amorphous SiO2 with 4.1 OH per nm², reaction O-H* + Hf(MeCp)2Me(OMe) → O-Hf(MeCp)2Me* + MeOH (Hf(MeCp)2Me(OMe) = methoxo(methyl)bis(methylcyclopentadienyl)hafnium) at a full inhibitor layer of trimethoxy(propyl)silane (bound by Si(nPr)(OMe)3 + H* → SiC5H13O2* + CH4O; 2.8 per nm²), less one molecule per cell,, 1.45 nm² cell | r2SCAN+rVV10 (remark: not checked against measurements; a spectator ligand has slipped on or left its metal; one patch of a glass that a learned potential made; the slab has a lower form) | E(adsorbed products) − E(separated reactants) -0.25 eV
aqueous conversion of [FeF2(H2O)4]⁺ (octahedral, sextet) to [FeF2(H2O)3]⁺ (trigonal bipyramidal, sextet), balanced by liquid water | LC-ωPBE-D3(BJ)/SMD//B3LYP-D4 with no outer waters (remark: not checked against measurements) | ΔG° at 25 °C 21.4 kJ/mol
gaseous Ru(acac)⁻, quintet, anion of: (acetylacetonato)ruthenium | PBE0-D3(BJ)//ωB97X-D3(BJ) (remark: the triplet is spin-contaminated, so the true gap may differ much) | relative electronic energy of the triplet (quintet = 0) 0.30 eV
alpha-silicon nitride, point defect K$_\text{i}$, with the pure elements as reservoirs | rev-vdW-DF2 with HSE06 band edges (remark: a lower state may be missing; not checked against measurements) | formation energy for E$_{F}$ in the middle of the band gap 0.65 eV | favoured charge state with the Fermi energy at the middle of the band gap 1 e
loss of neutral OH from Rh(OH)$_{3}$⁻ to form Rh(OH)$_{2}$⁻ in the gas phase | ωB97M-V//ωB97X-D3(BJ) (remark: not checked against measurements) | fragmentation energy at 0 K 2.84 eV
InGaZnO$_{4}$ (amorphous, quench rate = 3 K/ps), O atom (bonded to 1 In and 2 Ga; 3.10 Å from the defect) at an O vacancy holding one H (charge +1; as H on metal; the missing O was bonded to 3 In and 1 Zn; nearest metals Zn at 2.0 Å, In at 2.0 Å, In at 2.7 Å, In at 3.1 Å and Ga at 3.3 Å) | LAK on r2SCAN geometries (remark: such values missed their lab check; a learned potential made the glass) | C_Q (e²qQ/h) of ¹⁷O 4.01 MHz
clean W(110), inhibitor layer of butylphosphonic acid (bound by BuPO3H2 → PC4H10O3* + ½ H2), 1.48 nm² cell | RPBE//r2SCAN+rVV10 (remark: r2SCAN+rVV10 missed its lab check on layers' densities and losses; its electronic state is in doubt) | saturation coverage, until sites run out or further molecules gain over 2.0 eV less than the first 4.7 molecules per nm²
the gas-phase ion-pair formation e⁻ + RuO2(OH) → RuO2⁺ + OH⁻ + e⁻ | B2GP-PLYP-D3(BJ)//ωB97X-D3(BJ) (remark: not checked against measurements) | thermochemical threshold E$_{th}$(0 K) 11.68 eV
[Zn(C$_{3}$H$_{3}$O$_{4}$)(H$_{2}$O)$_{5}$]⁺ in aqueous solution, octahedral, singlet, ligand bound by 1 carboxyl O, protonated at carboxyl O; ligand, in any protonation state: malonate | B3LYP-D4/C-PCM with no outer waters | distance from the Zn center to the coordinated carboxyl oxygen 2.061 angstrom | minimum Zn–O(H2O) bond distance 2.126 angstrom | maximum Zn–O(water) bond length 2.152 angstrom
isolated Y⁰–Pb⁰ atom pair, lowest electronic state found, head-on collision, by centre-of-mass energy | scalar-relativistic Hartree-Fock (remark: not checked against measurements; lacks spin-orbit coupling, which matters here) | classical turning point at 1 eV 2.388 angstrom | classical turning point at 3 eV 2.230 angstrom | classical turning point at 10 eV 1.912 angstrom | classical turning point at 30 eV 1.608 angstrom | classical turning point at 100 eV 1.272 angstrom
Cu substituting for Al at the coincidence interface of Al-terminated θ-CuAl2(001) with two sheets of graphene, substituting on the most compressed Al site, one antisite atom per 1.08 nm², matched at 3:20 surface cells, rotated by 15°, graphene strained by 3.5% and -0.4% | r2SCAN+rVV10 (remark: not checked against measurements; an idealized interface, with no sites tried inside the graphene) | solute binding energy relative to a substitutional site in bulk CuAl$_{2}$, negative if bound -0.11 eV
Ta/N co-doped SrTiO$_{3}$ perovskite (1 Ta replacing Ti and 1 N replacing O per 4 f.u.), lowest arrangement found, stress-free, space group P4, pseudocubic axes a ≤ b ≤ c | DFT (LDA) (remark: the same calculation in r2SCAN+rVV10 missed its lab check; the cell is polar, so this may be a frozen ferroelectric's response; omits the quantum motion that keeps real SrTiO3 non-polar) | a-axis soft-mode frequency 70 cm⁻¹ | b-axis soft-mode frequency 70 cm⁻¹ | frequency of the c-polarised soft phonon 105 cm⁻¹ | soft-mode fraction of the ionic dielectric constant along a 0.25 | ratio of the soft-mode dielectric strength to the ionic permittivity along b 0.25 | soft-mode fraction of the ionic dielectric constant along c 0.12
splitting of AlH(CH$_{3}$)F* into AlHF* and CH$_{3}$* on the RuAl(100) surface with aluminum as the outermost layer | optB88-vdW//rev-vdW-DF2 (remark: the same calculation in rev-vdW-DF2 missed its lab check) | transition-state energy relative to the adsorbed reactant 1.33 eV | apparent activation barrier, referenced to the gas-phase reactant -1.04 eV
Pbcn-phase HfO$_{2}$ supercell with 6.25 Y and 3.12 Ti substituents per 100 cation sites and 1.56 charge-compensating vacancies per 100 O sites, stress-free, one quasi-random Hf29Y2TiO63 cell | DFT-PBEsol (remark: not checked against measurements) | energy relative to the polar o-phase (Pca2_1) 77.0 meV per formula unit
Y5Si3C (P63/mcm), r2SCAN structure | r2SCAN + Boltzmann transport with a constant mean free path (remark: this method missed its lab check; the bands' parts of the mean Hall coefficient nearly cancel, so unequal scattering could change even its sign; so anisotropic that a polycrystal's value can lie far from the mean) | apparent carrier concentration from the magnitude of the mean Hall coefficient at 295 K 1.67 ×10²² cm⁻³ | μ$_{H}$/λ at 295 K (mean free path λ in nm) 1.23 cm² V⁻¹ s⁻¹
amorphous HfO$_{2}$ with 6.7 OH/nm², reaction O-H* + Hf(MeCp)2Me(OMe) → O-Hf(MeCp)2(OMe)* + CH4 (Hf(MeCp)2Me(OMe) = methoxo(methyl)bis(methylcyclopentadienyl)hafnium) at a full inhibitor layer of (dimethylamino)trimethylsilane (bound by SiMe3(NMe2) + H* → SiC3H9* + C2H7N; 2.5 per nm²), less one molecule per cell,, 1.19 nm² cell, gas at 10 Pa | transition-state theory on optB88-vdW//r2SCAN+rVV10 (remark: not checked against measurements; a spectator ligand has slipped on or left its metal; an unconfirmed saddle; one patch of a glass that a learned potential made; the separated products may be too high; with estimated vibrations) | common logarithm of the net per-site reaction rate in s⁻¹ at 150 °C, competition from other reactions ignored -6.5 | common logarithm of the net per-site reaction rate in s⁻¹ at 250 °C, competition from other reactions ignored -5.3 | common logarithm of the net per-site reaction rate in s⁻¹ at 350 °C, competition from other reactions ignored -5.1
aluminum nitride, point defect P$_\text{N}$, charge +3, spin 1/2, about C1 symmetry, nucleus: Al with 4 N at 1.87 to 1.91 Å, 4.97 Å from the atom with the most spin | hybrid DFT (HSE06) (remark: a lower, rearranged state exists; the isotropic part lacks core polarization) | a$_{iso}$(²⁷Al) 7.72 MHz | ²⁷Al dipolar hyperfine coupling b (A$_{∥}$ = a$_{iso}$ + 2b) 1.92 MHz
nickel monosilicide (Pnma), B randomly substituted for Si, 3.1 per 100 lattice sites, or 6% of the Si sites, atoms at rest, averaged over directions | LDA + Kubo-Greenwood on PBEsol geometries (remark: not checked against measurements; the extrapolation to zero broadening is over 20% unsure) | residual electrical resistivity 10.4 uOhm cm | ratio of residual resistivity ρ$_{0}$ to defect content 3.3 μΩ cm per % of sites
HCOOH on the 2×1 reconstructed Si(100) surface terminated by one H per dimer atom, coverage 0.85 per nm², intact | HSE06-D3//r2SCAN+rVV10 (remark: not checked against measurements; at best metastable, as a reacted form is lower in r2SCAN+rVV10) | adsorption energy E$_{ads}$ (negative = exothermic) -0.31 eV
gaseous SnCl(NH2)3⁺, doublet, cation of: triamidochlorotin | ωB97X-D3(BJ) | Hirshfeld charge on Sn 0.78 e | Hirshfeld charge on Cl -0.10 e | algebraically smallest sum of Hirshfeld atomic charges over one amido ligand -0.03 e | highest Hirshfeld charge on an NH2 ligand 0.38 e | spin population (Hirshfeld) of the tin atom 0.03 | spin population (Hirshfeld) of the chlorine atom 0.02
copper (Fm-3m), (111) cleavage through a layer of substitutional Sc on Cu sites, 4.52 Sc per nm² or 1 per 4 primitive cells of the plane, neutral cell, cut between atomic planes 2.06 Å apart, with Sc in the crystal before cleaving | DFT (r2SCAN) | partial charge on scandium from Bader analysis 1.46 e | shortest scandium-copper distance 2.527 angstrom | length increase ΔL perpendicular to the sheet 0.23 angstrom
Cl substituted for Al at the (211) twin boundary of θ-phase CuAl$_{2}$, one solute atom per 0.74 nm² | RPBE (remark: not checked against measurements; the solute relaxes over 1 Å off that site) | minimum segregation energy over all sites, relative to a substitutional site in bulk CuAl$_{2}$ (negative if bound) -0.69 eV
amorphous indium gallium zinc oxide with an atomic ratio of In:Ga:Zn = 2:1:1, O atom (neighbours Ga at 1.86 Å (which has 4 O), Ga at 1.87 Å (4 O), In at 2.12 Å (6 O)), defect-free, quenched sample 2, 1 eV broadening, energy scale calibrated to ZnO's measured peak | r2SCAN with half a core hole (remark: such values missed their lab check; a learned potential made the glass) | rising-edge energy at 0.25 Mb in the O K-edge absorption spectrum 532.45 eV | O K-edge absorption centroid position in the 528–548 eV window 539.06 eV | E$_{peak}$ (O K-edge XAS, peak 1 of 2) 537.8 eV | position of the 2nd of 2 oxygen K-edge absorption peaks 544.1 eV
the gas-phase ion-pair formation e⁻ + SnCl3(OEt) → SnCl2(OEt)⁺ + Cl⁻ + e⁻ | PBE0-D3(BJ)//ωB97X-D3(BJ) (remark: not checked against measurements) | thermochemical threshold E$_{th}$(0 K) 8.20 eV
isolated slab with 5 metal-atom layers built from bulk Fm-3m ZrO$_{2}$ in the (111) orientation, bare, held to its symmetry | r2SCAN on r2SCAN+rVV10 geometries (remark: not checked against measurements) | bulk energy of the parent phase with respect to monoclinic P21/c bulk 167.6 meV per cation
reaction Ti(N(CH3)2)2(Cp)* → Ti(N(CH3)2)(Cp)* + N(CH3)2* on Si-terminated TiSi(210) (axes b < c < a) | optB88-vdW//rev-vdW-DF2 (remark: the same calculation in rev-vdW-DF2 missed its lab check) | transition-state energy relative to the adsorbed reactant 0.37 eV
amorphous indium gallium zinc oxide with an atomic ratio of In:Ga:Zn = 3:1:1, O atom (bonded to 3 In and 1 Ga; to 2 In and 1 Ga without the defect; 2.28 Å from the defect) at interstitial H (charge -1; as H on metal; nearest metals In at 1.8 Å, Ga at 1.9 Å, In at 2.8 Å, In at 3.0 Å and In at 3.2 Å) | HSE06 on r2SCAN geometries (remark: such values missed their lab check; a learned potential made the glass; usually not the lowest form at this charge) | C_Q (e²qQ/h) of ¹⁷O 4.23 MHz
cadmium telluride (F-43m), P_Te at the (111) intrinsic stacking fault, charge -1 | PBEsol on r2SCAN geometries (remark: not checked against measurements) | dopant segregation energy at the site closest to the fault plane, taken from the side of the polar fault with the lower dopant energy, negative values meaning segregation is favored 0.030 eV | minimum segregation energy over sites near the planar fault, for the side of the polar fault on which the defect has the lower energy, negative if bound to the fault 0.011 eV
a-MoO$_{3}$ with 4.1 OH/nm² (Mo native oxide model), reaction Mo(cht)(CO)3 → Mo(cht)(CO)2* + CO (Mo(cht)(CO)3 = tricarbonyl(cycloheptatriene)molybdenum), 1.46 nm² cell | optB88-vdW//r2SCAN+rVV10 (remark: r2SCAN+rVV10 missed its lab check on barriers; an electron probably moves on adsorption; from a constrained structure, not a true saddle; one patch of a glass that a learned potential made) | activation energy from the adsorbed state 0.31 eV
beta-gallia (C2/m), point defect V$_\text{Ga}$, on the Ga site with 4 O neighbours at a mean 1.84 Å, net spin 2 μB at charge -1 and 1 μB at charge -2, in a metastable form at charge -2 | HSE06 + one-dimensional multiphonon theory (remark: one charge is never the lowest (negative U); the carrier changes its orbital on the way; the host also self-traps holes; from an extrapolated curve; other routes probably dominate; such values missed their lab check badly, and real capture can be far faster) | σ$_{p}$(T = 300 K) for direct multiphonon capture of a hole at a defect of charge -2 1.3e-16 cm² | σ$_{p}$(T = 150 K) for direct multiphonon capture of a hole at a defect of charge -2 8e-17 cm² | σ$_{p}$(T = 450 K) for direct multiphonon capture of a hole at a defect of charge -2 2.7e-16 cm² | direct multiphonon rate coefficient for hole capture at T = 300 K into the defect with initial charge q = -2 8e-10 cm³/s | activation energy of the hole capture cross section near 300 K for charge state -2 0.04 eV
zinc-blende silicon carbide, point defect Mn$_\text{Si}$, charge +1, 2 unpaired electrons, no free-carrier scattering, 1e20 defects/cm³ | r2SCAN + T-matrix and Boltzmann transport (remark: this method missed its lab check on dopants that give free carriers; the defect's scattering is probably a little low; leaves out scattering by the defect's spin or reorientation; may not be converged in the phonon mesh) | κ$_{ph}$ at 300 K for a 20 nm phonon-boundary scattering length 30.2 W/m-K | κ$_{ph}$ at 300 K for a 100 nm phonon-boundary scattering length 67.8 W/m-K | κ$_{ph}$ at 300 K for a 1000 nm phonon-boundary scattering length 129 W/m-K
gas-phase reaction Cu(NH$_{2}$)⁻ → Cu⁻ + NH$_{2}$ | ωB97M-V//ωB97X-D3(BJ) (remark: not checked against measurements) | fragmentation energy at 0 K 2.11 eV